Simulation summary

inverse spinel SnZn2O4 [P4122], Cl substitutional on O, at the 8d position surrounded by 3 Zn and 1 Sn atoms at 2.04 Å on average by r²SCAN -> distance between Cl and its nearest neighbor Zn in the +1 charge state 2.36 Å, off-center displacement of Cl (charge state +1) 0.33 Å